- Sn3Si3N8 [C2], Al substituting for Si (site 2 of 2), 1 in 6: r2SCAN meta-GGA lattice constant a 9.736 Å, lattice constant b 7.081 Å, lattice constant c 6.768 Å, mean distance from the doped site to its 4 nearest neighbours 1.928 Å, change in volume per atom 1.131 %
- Co7Ge6Ti4 [Im-3m], zinc-on-germanium substitution, 1/12 substitution: r2SCAN meta-GGA lattice constant a 7.587 Å, mean distance from the doped site to its 5 nearest neighbours 2.453 Å, change in volume per atom -0.164 %
- Cr2NRh [P-6m2]: r2SCAN meta-GGA lattice constant a 2.664 Å, lattice constant c 6.727 Å
- As2In5N2P [Cm]: DFT (PBEsol) lattice constant a 6.818 Å, lattice constant b 3.936 Å, lattice constant c 16.60 Å
- FInO3Se [P-1]: DFT (PBEsol) lattice constant a 4.171 Å, lattice constant b 6.249 Å, lattice constant c 6.580 Å, density 5.144 g/cm³, mean distance to the nearest neighbour 1.853 Å, shortest distance between two atoms 1.696 Å
- LaPt2Y [Amm2]: r2SCAN meta-GGA lattice constant a 4.524 Å, lattice constant b 3.877 Å, lattice constant c 10.80 Å, density 10.83 g/cm³, mean distance to the nearest neighbour 2.957 Å, shortest distance between two atoms 2.933 Å
- Ta7Nb9 [Pm-3m]: r2SCAN meta-GGA lattice constant a 6.612 Å
- As3Ga4In2P3 [P1], cadmium-on-indium substitution (next to 2 As and 2 P), 1/4 substitution: r2SCAN meta-GGA lattice constant a 3.933 Å, lattice constant b 6.678 Å, lattice constant c 10.75 Å, mean distance from the doped site to its 4 nearest neighbours 2.551 Å, change in volume per atom -0.614 %
- MgNi2Si2, (100) film, about 11 Å thick (on the ordered crystal's own axes): DFT (PBEsol) lattice constant a 3.818 Å, lattice constant b 9.457 Å, mean distance to the nearest neighbour 2.354 Å, height between the outermost atoms 9.937 Å
- BaP2Pt2Y [P-3m1]: r2SCAN meta-GGA lattice constant a 4.147 Å, lattice constant c 8.682 Å
- Sr2RhZn [R3m]: r2SCAN meta-GGA lattice constant a 4.334 Å, lattice constant c 24.04 Å
- In2Ga4Te5Se, sheet: r2SCAN meta-GGA lattice constant a 4.123 Å, lattice constant b 24.22 Å, height between the outermost atoms 5.388 Å
- Mg2SiO4 [P-3m1], Au substituting for Si, 1 in 6: r2SCAN meta-GGA lattice constant a 6.005 Å, lattice constant c 4.864 Å, mean distance from the doped site to its 4 nearest neighbours 2.017 Å, change in volume per atom 3.066 %
- A15 AlV3, chromium-on-aluminum substitution, 1/8 substitution: r2SCAN meta-GGA lattice constant a 4.776 Å, mean distance from the doped site to its 12 nearest neighbours 2.629 Å, change in volume per atom -0.635 %
- CaScZn4 [F-43m], aluminum-on-zinc substitution, 1/16 substitution: r2SCAN meta-GGA lattice constant a 7.553 Å, mean distance from the doped site to its 6 nearest neighbours 2.685 Å, change in volume per atom 0.512 %
- PtPd3Sb [C2/m], In substituting for Pd (next to 6 Pd, 1 Pt and 5 Sb), 1 in 18: DFT (PBEsol) lattice constant a 8.740 Å, lattice constant b 4.051 Å, lattice constant c 9.147 Å, mean distance from the doped site to its 12 nearest neighbours 2.943 Å, change in volume per atom 1.921 %
- Al3As3Ga5P5 [Pm], selenium-on-phosphorus substitution (site 5 of 5), 1/10 substitution: r2SCAN meta-GGA lattice constant a 8.001 Å, lattice constant b 3.918 Å, lattice constant c 11.15 Å, mean distance from the doped site to its 4 nearest neighbours 2.536 Å, change in volume per atom 1.094 %
- Mo4Nb3W [P4/mmm], vanadium-on-tungsten substitution, 1/4 substitution: r2SCAN meta-GGA lattice constant a 3.197 Å, lattice constant c 12.81 Å, mean distance from the doped site to its 8 nearest neighbours 2.729 Å, change in volume per atom -0.486 %
- Ag2HfTi [P4mm]: r2SCAN meta-GGA lattice constant a 3.348 Å, lattice constant c 6.456 Å
- BaYNO [Pca21]: HSE06 hybrid DFT lattice constant a 7.111 Å, lattice constant b 8.444 Å, lattice constant c 5.569 Å, density 5.090 g/cm³, mean distance to the nearest neighbour 2.331 Å, shortest distance between two atoms 2.234 Å
- LiCl [F-43m], Pb substituting for Li, 1 in 27: r2SCAN meta-GGA lattice constant a 5.532 Å, mean distance from the doped site to its 4 nearest neighbours 2.910 Å, change in volume per atom 3.614 %
- G-phase Al16Co7Ti6, scandium-on-titanium substitution, 1/6 substitution: DFT (PBEsol) lattice constant a 11.71 Å, mean distance from the doped site to its 16 nearest neighbours 2.992 Å, change in volume per atom 1.241 %
- Cs2LiPO4 [Cmc21]: r2SCAN meta-GGA lattice constant a 5.833 Å, lattice constant b 12.10 Å, lattice constant c 8.036 Å
- GeNiY [Pnma], tantalum-on-yttrium substitution, 1/8 substitution: r2SCAN meta-GGA lattice constant a 6.866 Å, lattice constant b 4.186 Å, lattice constant c 7.161 Å, mean distance from the doped site to its 16 nearest neighbours 3.071 Å, change in volume per atom -2.715 %
- 6H-barium ruthenate, phosphorus-on-oxygen substitution (site 2 of 2), 1/18 substitution: r2SCAN meta-GGA lattice constant a 5.782 Å, lattice constant c 14.27 Å, mean distance from the doped site to its 2 nearest neighbours 2.065 Å, change in volume per atom 4.269 %
- AuPd2Se3 [P-3m1], antimony-on-gold substitution, 1/6 substitution: r2SCAN meta-GGA lattice constant a 7.425 Å, lattice constant c 5.068 Å, mean distance from the doped site to its 6 nearest neighbours 2.855 Å, change in volume per atom 0.764 %
- sodium trithiocarbonate [C2/c], zinc-on-sodium substitution, 1/12 substitution: r2SCAN meta-GGA lattice constant a 10.12 Å, lattice constant b 6.273 Å, lattice constant c 8.469 Å, mean distance from the doped site to its 8 nearest neighbours 2.759 Å, change in volume per atom -0.922 %
- AlSY3 [R-3m]: r2SCAN meta-GGA lattice constant a 7.248 Å, lattice constant c 8.887 Å, density 4.014 g/cm³, mean distance to the nearest neighbour 2.776 Å, mean distance from S to its 6 nearest neighbours 2.563 Å
- AuIr2Mg3Y3 [P-62m]: r2SCAN meta-GGA lattice constant a 7.361 Å, lattice constant c 4.042 Å, density 8.065 g/cm³, mean distance to the nearest neighbour 2.839 Å, shortest distance between two atoms 2.741 Å
- Ba2O4V [P2_1/c], chlorine-on-oxygen substitution (site 3 of 4), 1/16 substitution: r2SCAN meta-GGA lattice constant a 6.131 Å, lattice constant b 7.886 Å, lattice constant c 11.79 Å, mean distance from the doped site to its nearest neighbour 2.303 Å, change in volume per atom 3.963 %
- Al4As2Ga3Sb5 [P1], indium-on-aluminum substitution (site 3 of 4), 1/8 substitution: r2SCAN meta-GGA lattice constant a 4.283 Å, lattice constant b 7.414 Å, lattice constant c 12.81 Å, mean distance from the doped site to its 4 nearest neighbours 2.743 Å, change in volume per atom 1.281 %
- α-bismuth telluride, sodium-on-bismuth substitution, 1/14 substitution: r2SCAN+rVV10 lattice constant a 4.387 Å, lattice constant c 31.05 Å, mean distance from the doped site to its 6 nearest neighbours 3.177 Å, change in volume per atom -2.110 %